Calculations on AgC₄N₃ (Ima2) with DFT-r2SCAN yield an ε∞ of 3.15, a frequency of the lowest Γ-point optical mode of 37 cm⁻¹ and a highest optical phonon frequency for q → 0 including the nonanalytic term of 2305 cm⁻¹. With DFT-r2SCAN, we obtain for Na3CuOTe (I4mm) an ε∞ of 3.78, a frequency of the lowest-lying optical mode of 77 cm⁻¹, a highest optical phonon frequency for q → 0 including the nonanalytic term of 664 cm⁻¹ and a vibrational frequency of sodium moving in phase with its own copies of 171 cm⁻¹. Calculations on YBr₃(ClO₂)₂ (C2/m) with DFT-r2SCAN yield an ε∞ of 3.46. With DFT-r2SCAN, we obtain for LaAcGa2O6 (R32) an ε∞ of 4.58, a frequency of the lowest Γ-point optical mode of -38 cm⁻¹ and a highest optical phonon frequency for q → 0 including the nonanalytic term of 717 cm⁻¹. Calculations on Li₂ZrCl₆ (P3̄1m) with DFT-r2SCAN yield an ε∞ of 3.46. With DFT-r2SCAN, we obtain for Na₂O₂ (P6̄2m) an ε∞ of 2.36, a frequency of the lowest-lying optical mode of 163 cm⁻¹, a highest optical phonon frequency for q → 0 including the nonanalytic term of 861 cm⁻¹ and a 1/ε∞ − 1/ε_0 of 0.234. Calculations on Li₅I₂Br₃ (C2/m) with DFT-r2SCAN yield an ε∞ of 3.49. Calculations on Na₆H(CN₂)₂F (P3̄m1) with DFT-HSE06 yield an ε∞ of 2.52, a frequency of the lowest Γ-point optical mode of -86 cm⁻¹ and a highest optical phonon frequency for q → 0 including the nonanalytic term of 2142 cm⁻¹. Calculations on MgHF (Cmmm) with DFT-HSE06 yield an ε∞ of 2.47, a frequency of the lowest Γ-point optical mode of 115 cm⁻¹ and a highest optical phonon frequency for q → 0 including the nonanalytic term of 1449 cm⁻¹. With DFT-r2SCAN, we obtain for BiO(HCO₂) (P2₁/m) an ε∞ of 4.06, a frequency of the lowest Γ-point optical mode of -100 cm⁻¹ and a highest optical phonon frequency for q → 0 including the nonanalytic term of 3083 cm⁻¹. Calculations on Na2TiO3 (P-1) with DFT-HSE06 yield an ε∞ of 3.62, a frequency of the lowest Γ-point optical mode of 81 cm⁻¹, a highest optical phonon frequency for q → 0 including the nonanalytic term of 718 cm⁻¹, a birefringence Δn at zero frequency of 3.02 and a lowest IR-active phonon frequency of 119 cm⁻¹. Calculations on LiLa2SbO6 (C2/m) with DFT-r2SCAN yield an ε∞ of 4.22, a frequency of the lowest Γ-point optical mode of 87 cm⁻¹, a highest optical phonon frequency for q → 0 including the nonanalytic term of 694 cm⁻¹ and an average polar-mode frequency ⟨ω⟩ of 151 cm⁻¹. Calculations on TiSiO4 (I-4) with DFT-r2SCAN yield an ε∞ of 2.49, a frequency of the lowest Γ-point optical mode of 53 cm⁻¹ and a highest optical phonon frequency for q → 0 including the nonanalytic term of 1131 cm⁻¹. Calculations on NaBaCoH₆ (P4/nmm) with DFT-r2SCAN yield an ε∞ of 3.54, a frequency of the lowest Γ-point optical mode of 67 cm⁻¹ and a highest optical phonon frequency for q → 0 including the nonanalytic term of 1909 cm⁻¹. Calculations on PbZrS3 (Pnma) with DFT-PBEsol yield an ε∞ of 13.36, a frequency of the lowest Γ-point optical mode of 24 cm⁻¹, a highest optical phonon frequency for q → 0 including the nonanalytic term of 397 cm⁻¹ and an average polar-mode frequency ⟨ω⟩ of 96 cm⁻¹. Calculations on RbAc₂CuTeSe₃ (Cmcm) with DFT-r2SCAN yield an ε∞ of 5.75, a frequency of the lowest Γ-point optical mode of -5 cm⁻¹ and a highest optical phonon frequency for q → 0 including the nonanalytic term of 209 cm⁻¹. Calculations on BaZnTh₂N₄ (P3̄m1) with DFT-r2SCAN yield an ε∞ of 6.93. With DFT-r2SCAN, we obtain for Cs₂KBiBr₆ (P2₁/c) an ε∞ of 3.14. With DFT-HSE06, we obtain for Tl3AlF6 (I4/mmm) an ε∞ of 2.84, a frequency of the lowest Γ-point optical mode of -100 cm⁻¹ and a highest optical phonon frequency for q → 0 including the nonanalytic term of 632 cm⁻¹. Calculations on LiNbWO6 (R3) with DFT-HSE06 yield an ε∞ of 4.65, a frequency of the lowest Γ-point optical mode of 124 cm⁻¹ and a highest optical phonon frequency for q → 0 including the nonanalytic term of 1016 cm⁻¹. Calculations on Cs₄NaHf₃H₂F₁₉ (P2₁/m) with DFT-r2SCAN yield an ε∞ of 2.15, a frequency of the lowest-lying optical mode of -34 cm⁻¹, a highest optical phonon frequency for q → 0 including the nonanalytic term of 2933 cm⁻¹, a largest principal refractive index of 1.48 and a max. principal BEC of Hf of 4.96 e. With DFT-r2SCAN, we obtain for MgPtO3 (R3c) an ε∞ of 8.15, a frequency of the lowest Γ-point optical mode of 196 cm⁻¹, a highest optical phonon frequency for q → 0 including the nonanalytic term of 679 cm⁻¹ and an average polar-mode frequency ⟨ω⟩ of 461 cm⁻¹. Calculations on Cs₂P₃ (Fmmm) with DFT-r2SCAN yield an ε∞ of 4.53. Calculations on TlSbO₃ (P3̄1c) with DFT-r2SCAN yield an ε∞ of 4.24. With DFT-r2SCAN, we obtain for antiperovskite Sr₃SbN (Pm3̄m) an ε∞ of 8.19. Calculations on K2CuAs (Cmcm) with DFT-r2SCAN yield an ε∞ of 5.93, a frequency of the lowest Γ-point optical mode of 62 cm⁻¹ and a highest optical phonon frequency for q → 0 including the nonanalytic term of 286 cm⁻¹. With DFT-r2SCAN, we obtain for RbHgF₃ (I4/mcm) an ε∞ of 2.78, a frequency of the lowest Γ-point optical mode of 21 cm⁻¹ and a highest optical phonon frequency for q → 0 including the nonanalytic term of 446 cm⁻¹. Calculations on BiHg2BeF7 (Pc) with DFT-HSE06 yield an ε∞ of 2.80, a frequency of the lowest Γ-point optical mode of 26 cm⁻¹ and a highest optical phonon frequency for q → 0 including the nonanalytic term of 926 cm⁻¹. With DFT-r2SCAN, we obtain for Na₄Al₃Ti₃O₁₂Cl (P4̄3n) an ε∞ of 2.54, a frequency of the lowest Γ-point optical mode of 75 cm⁻¹, a highest optical phonon frequency for q → 0 including the nonanalytic term of 930 cm⁻¹ and an average polar-mode frequency ⟨ω⟩ of 184 cm⁻¹. Calculations on CaZnGeO4 (I-4) with DFT-r2SCAN yield an ε∞ of 3.30, a frequency of the lowest Γ-point optical mode of 150 cm⁻¹, a highest optical phonon frequency for q → 0 including the nonanalytic term of 808 cm⁻¹ and an average polar-mode frequency ⟨ω⟩ of 179 cm⁻¹. Calculations on Tl₂P₂S₆ (Immm) with DFT-r2SCAN yield an ε∞ of 5.83. With DFT-PBEsol, we obtain for NaBeTaO4 (Pnma) an ε∞ of 3.69, a frequency of the lowest Γ-point optical mode of -39 cm⁻¹ and a highest optical phonon frequency for q → 0 including the nonanalytic term of 1017 cm⁻¹.